Simulation summary

compound  symmetry  case  method  remark  result
Al3CuN2S2  P-4m2, no. 115  -  DFT-r2SCAN  doubtful  hole mass (harmonic mean over directions) 1.447 m_e
Al5In2P3As4  R3m, no. 160  -1.5% strain applied along the [0001] axis  DFT-PBEsol  -  static permittivity 12
Ag3Al2GaO6 (silver aluminum gallium oxide)  C2/m, no. 12  -  r2SCAN+D3(BJ)  -  calculated band gap 1.7 eV
Hf-Zr-Sn compound Hf3ZrSn2  P-4m2, no. 115  (001) biaxial strain, ε_∥ = -1.5%, ε_⊥ = 0  DFT-r2SCAN  -  lowest optical phonon at the zone centre (negative if imaginary) 64.73 cm⁻¹
GeSi3C6  Cm  at 15 GPa  GFN1-xTB (tight binding)  doubtful: it relaxed to a cell whose proportions differ from the given one's by over 8%  density of states within about 0.2 eV of the Fermi level 0.329 states/eV per atom
MgSbS2Br  C2/m  -  DFT-HSE06  -  volume 24 Å³ per atom
AgAcOSe  P4/nmm, no. 129  (110) plane strained biaxially by +1%  HISS  -  calculated smallest direct gap 2.360 eV
Sc-Pd-Ga compound ScPdGa  P-6m2, no. 187  -  DFT-HSE06  -  calculated band gap 0.0 eV
Ca2YSe3  C2/m  -  N12  -  volume 24 Å³ per atom
MgZnSn2As4 (magnesium zinc tin arsenide)  I-4, no. 82  (100) plane strained biaxially by +2%  DFT-r2SCAN  -  lowest optical phonon at the zone centre (negative if imaginary) 66.29 cm⁻¹
ScLaO2Te  I4mm, no. 107  -  sX-LDA  -  calculated band gap 1.4 eV
Li2Ca2BrCl5  P1  -  DFT-HSE06  -  calculated band gap 6.6 eV
MgPt2Si2  C2/m  -  HSE12  -  volume 16 Å³ per atom
Ti2HgBr4  C2/m  -  DFT-r2SCAN  -  energy of formation -1.2 eV per atom
ReSSe  C2/m  -  optPBE-vdW  -  energy of formation -0.2 eV per atom
NbNi2Si3 (niobium nickel silicide)  P-4m2, no. 115  -  vdW-DF3-opt2  -  calculated band gap 0.0 eV
AgCd2InSe4 (silver cadmium indium selenide)  Cm, no. 8  -  PET-OMat-S (machine-learned potential)  -  shear modulus (Hill average) 13.96 GPa; Young's modulus (Hill average) 37.70 GPa; Poisson's ratio (Hill average) 0.350; longitudinal speed of sound in a polycrystal 3.358 km/s; transverse speed of sound in a polycrystal 1.611 km/s; elastic Debye temperature 174.6 K
MgRh2NiC (magnesium rhodium nickel carbide)  P4/mmm, no. 123  -  DFT-PBEsol  -  density of states within about 0.2 eV of the Fermi level 0.278 states/eV per atom; shear modulus (Hill average) 102.0 GPa; Young's modulus (Hill average) 264.2 GPa; elastic constant C11 422.1 GPa; elastic constant C12 133.4 GPa; elastic constant C13 121.6 GPa
MgCdTe2 (magnesium cadmium telluride)  P-4m2, no. 115  (001) plane strained biaxially by -1.2%  PBEsol+D3  -  volume 33 Å³ per atom
SiTe2  Ibam  -0.75% biaxial strain in the (001) plane  DFT (LDA)  -  lowest optical phonon at the zone centre (negative if imaginary) 50.00 cm⁻¹
CaMgBiBr (calcium magnesium bismuth bromide)  R-3m, no. 166  -  PBEsol+D3  doubtful: it relaxed to a cell whose proportions differ from the given one's by over 8%  volume 29 Å³ per atom
Cu4SnSiS6  Cm  -1.2% biaxial strain in the (001) plane  DFT (LDA)  -  energy relative to the unstrained cell 2.731 meV/atom; mean in-plane stress, positive in tension -2.082 GPa
Al5P4As  I-4  -  PET-OMat-S (machine-learned potential)  -  energy of formation -0.6 eV per atom
Y-La-Ru-Sn compound YLaRu2Sn2  P4mm, no. 99  -  MACE-MPA-0 (machine-learned potential)  -  bulk modulus 64 GPa